First-principles data

1. cubic Y2O3, fluorine substituting for oxygen adjacent to a vacancy on the yttrium sublattice (F(O)–V(Y)), charge -1, spin 1/2, on the Y site with 6 O at a mean 2.28 Å, about C1 symmetry, nucleus: Y with 6 O at 2.11 to 2.40 Å, 2.4 Å from the atom with the most spin: HSE (remark: this charge is never the stable one; the isotropic part lacks core polarization) isotropic part of the ⁸⁹Y hyperfine tensor 5.27 MHz, Y-89 axial HFCC b (A∥ = a_iso + 2b) -0.68 MHz